DFT results

optB88-vdW//rev-vdW-DF2 run on AlH(CH3)2* + CuI* → AlH(CH3)2I* + Cu* step on the (001) surface of θ-CuAl2 with Al termination (remark: the same calculation in rev-vdW-DF2 missed its lab check; the surface itself rearranges) finished: activation energy relative to the separately adsorbed reactants = 0.59 eV
RPBE//rev-vdW-DF2 run on step in which adsorbed CH3C(CH3)O and adsorbed O react to give adsorbed CH3C(CH2)O and adsorbed OH on Mo(110) finished: activation energy relative to the separately adsorbed reactants = 1.42 eV
optB88-vdW//rev-vdW-DF2 run on step in which adsorbed Ti(NH2)Br3 and adsorbed H react to give adsorbed Ti(NH2)Br2 and adsorbed HBr on N/Ti-terminated TiN(100) (remark: the same calculation in rev-vdW-DF2 missed its lab check; freeing the products takes more than this barrier; only an estimate, as no saddle converged; a reactant or product has no intact minimum) finished: activation energy relative to the separately adsorbed reactants = 2.18 eV
optB88-vdW//rev-vdW-DF2 run on reaction of adsorbed Ta(CH3CH(CH2)CH3)Br4 with adsorbed H to give adsorbed TaBr4 and CH3CH(CH3)CH3 on Al-terminated Al3Ta(110) (remark: the same calculation in rev-vdW-DF2 missed its lab check) finished: activation energy relative to the separately adsorbed reactants = 0.46 eV
r²SCAN+rVV10//rev-vdW-DF2 run on hfac* + H2O* → Hhfac* + OH* on Ru(0001), Hhfac: hexafluoroacetylacetone (enol), hfac: hexafluoroacetylacetonate (remark: the same calculation in rev-vdW-DF2 missed its lab check; a lower minimum lies just before the saddle) finished: activation energy relative to the separately adsorbed reactants = 0.14 eV
RPBE//rev-vdW-DF2 run on the reaction ScI3* + AlI2* → AlI3* + ScI2* on Al/Sc-terminated Al3Sc(111) (remark: the barrier may be too low, as DFT didn't follow the whole path; a lower minimum lies just before the saddle; the top lies below the separated reactants or products) finished: activation energy relative to the separately adsorbed reactants = 0.56 eV
r²SCAN+rVV10//rev-vdW-DF2 run on WCl* + H* → W* + HCl* on an Si-terminated tetragonal-phase WSi2(112) slab (remark: the same calculation in rev-vdW-DF2 missed its lab check; only an estimate, as no saddle converged; the top lies below the separated reactants or products) finished: activation energy relative to the separately adsorbed reactants = 3.07 eV
optB88-vdW//rev-vdW-DF2 run on reaction Rh(acac)* + O* → Rh(CH3C(O)CHC(CH2)O)* + OH* on Rh(111), acac: acetylacetonate (remark: the same calculation in rev-vdW-DF2 missed its lab check; the barrier may be too low, as DFT didn't follow the whole path) finished: activation energy relative to the separately adsorbed reactants = 1.02 eV
rev-vdW-DF2 run on the reaction Al(N(CH3)2)3* + IrCl(CO)3* → Al(N(CH3)2)3Cl* + Ir(CO)3* on Al/Ir-terminated IrAl(110) (remark: this method missed its lab check; a much lower path may exist) finished: activation energy relative to the separately adsorbed reactants = 1.26 eV
optB88-vdW//rev-vdW-DF2 run on step in which adsorbed CoCl2 and adsorbed H react to give adsorbed CoCl and adsorbed HCl on Co/Si-terminated CoSi2(110) (remark: the same calculation in rev-vdW-DF2 missed its lab check) finished: activation energy relative to the separately adsorbed reactants = 1.64 eV
rev-vdW-DF2 run on the reaction Co(CH3CH(CH2)CH3)Cl* + H* → CoCl* + CH3CH(CH3)CH3* on Al/Co-terminated CoAl(110) (remark: this method missed its lab check; the program warned about an electronic state) finished: activation energy relative to the separately adsorbed reactants = 0.96 eV
RPBE//rev-vdW-DF2 run on the reaction Ni(tmeda)Cl2* + Al(CH3)2* → Ni(tmeda)Cl* + Al(CH3)2Cl* on Al/Ni-terminated NiAl(110), tmeda: tetramethylethylenediamine (remark: only an estimate, as no saddle converged; further bonds break past the saddle) finished: activation energy relative to the separately adsorbed reactants = 0.35 eV
optB88-vdW//rev-vdW-DF2 run on the reaction CCHCH2CHCCH2CH2CO* + O* → CCHCH2CHCCHCH2CO* + OH* on Ir(111) (remark: the same calculation in rev-vdW-DF2 missed its lab check) finished: activation energy relative to the separately adsorbed reactants = 1.40 eV
optB88-vdW//rev-vdW-DF2 run on step in which adsorbed CH3CH(CH)NC(CH3)N and adsorbed O react to give adsorbed CH3CH(C)NC(CH3)N and adsorbed OH on Co(0001) (remark: the same calculation in rev-vdW-DF2 missed its lab check) finished: activation energy relative to the separately adsorbed reactants = 1.43 eV
rev-vdW-DF2 run on conversion of adsorbed MoCl5 and adsorbed SiH3 into adsorbed MoCl4 and adsorbed SiH3Cl on Si-terminated tetragonal MoSi2(112) (remark: this method missed its lab check; only an estimate, as no saddle converged; further bonds break past the saddle) finished: activation energy relative to the separately adsorbed reactants = 1.72 eV
optB88-vdW//rev-vdW-DF2 run on the reaction acac* + CH3OH* → Hacac* + CH3O* on Ni(111), Hacac: acetylacetone (enol), acac: acetylacetonate (remark: the same calculation in rev-vdW-DF2 missed its lab check) finished: activation energy relative to the separately adsorbed reactants = 0.17 eV
optB88-vdW//rev-vdW-DF2 run on Al(CH3CH(CH2)CH3)3* + TiBr4* → Al(CH3CH(CH2)CH3)3Br* + TiBr3* on the Al-terminated Al3Ti(110) surface (remark: the same calculation in rev-vdW-DF2 missed its lab check; the program warned about an electronic state) finished: activation energy relative to the separately adsorbed reactants = 0.44 eV
rev-vdW-DF2 run on Langmuir–Hinshelwood reaction between Mo(NH2)F5* and H* giving Mo(NH2)F4* and HF* on Mo/N-terminated beta-Mo2N(001) (remark: this method missed its lab check) finished: activation energy relative to the separately adsorbed reactants = 1.06 eV
RPBE//rev-vdW-DF2 run on H* + MoCl2* → HCl* + MoCl* on Si-terminated Mo3Si(110) finished: activation energy relative to the separately adsorbed reactants = 0.80 eV
r²SCAN+rVV10//rev-vdW-DF2 run on step in which adsorbed Rh(CH2CHCH2)3 and adsorbed H react to give adsorbed Rh(CH2CHCH2)2 and adsorbed CH3CHCH2 on Al/Rh-terminated RhAl(110) (remark: the same calculation in rev-vdW-DF2 missed its lab check; the saddle is only one stage's, and another may be higher; DFT didn't follow the whole path) finished: activation energy relative to the separately adsorbed reactants = 1.03 eV
rev-vdW-DF2 run on cyclo[C(O)CH2CHCHCHCHCH2CH]* + O* → cyclo[C(O)CH2CHCHCHCHCHCH]* + OH* on Cu(111) (remark: this method missed its lab check) finished: activation energy relative to the separately adsorbed reactants = 0.41 eV
RPBE//rev-vdW-DF2 run on the reaction SiH4* + I* → SiH3* + HI* on Si-terminated TaSi2(10-12) (remark: the surface itself rearranges; the barrier may be far too high, as the path may not begin at the reactant's lowest pose) finished: activation energy relative to the separately adsorbed reactants = 1.40 eV
optB88-vdW//rev-vdW-DF2 run on surface reaction RuCl2(CO)3(ads) + SiI3(ads) → RuCl(CO)3(ads) + SiClI3(ads) on the Ru/Si-terminated (110) surface of CsCl-type RuSi (remark: the same calculation in rev-vdW-DF2 missed its lab check; further bonds break past the saddle; the top lies below the separated reactants or products) finished: activation energy relative to the separately adsorbed reactants = 0.65 eV
rev-vdW-DF2 run on step in which adsorbed Nb(CH3)3Cl2 and adsorbed SiH3 react to give adsorbed Nb(CH3)3Cl and adsorbed SiH3Cl on Si-terminated NbSi2(10-12) (remark: this method missed its lab check; the barrier may be too low, as DFT didn't follow the whole path) finished: activation energy relative to the separately adsorbed reactants = 1.00 eV
rev-vdW-DF2 run on reaction N(CH3)2* + NH3* → HN(CH3)2* + NH2* on N-terminated ε-TaN(10-11) (remark: this method missed its lab check) finished: activation energy relative to the separately adsorbed reactants = 1.10 eV
optB88-vdW//rev-vdW-DF2 run on reaction TiBr4* + SiH3* → TiBr3* + SiH3Br* on Si-terminated TiSi(210) (axes b < c < a) (remark: the same calculation in rev-vdW-DF2 missed its lab check; a lower minimum lies just before the saddle) finished: activation energy relative to the separately adsorbed reactants = 0.70 eV
optB88-vdW//rev-vdW-DF2 run on the reaction Ni(Cp)* + H* → Ni* + CpH* on Ni-terminated δ-Ni2Si(100) (axes b < a < c) (remark: the same calculation in rev-vdW-DF2 missed its lab check; the saddle is only one stage's, and another may be higher; DFT didn't follow the whole path) finished: activation energy relative to the separately adsorbed reactants = 0.69 eV
rev-vdW-DF2 run on step in which adsorbed WOF4 and adsorbed H react to give adsorbed WOF3 and adsorbed HF on W(110) (remark: this method missed its lab check; the saddle is only one stage's, and another may be higher; a lower path, on which other bonds change too, may exist; DFT didn't follow the whole path) finished: activation energy relative to the separately adsorbed reactants = 2.05 eV
RPBE//rev-vdW-DF2 run on the reaction TiCl4* + AlI2* → AlClI2* + TiCl3* on Al-terminated γ-TiAl(110) (remark: further bonds break past the saddle) finished: activation energy relative to the separately adsorbed reactants = 0.54 eV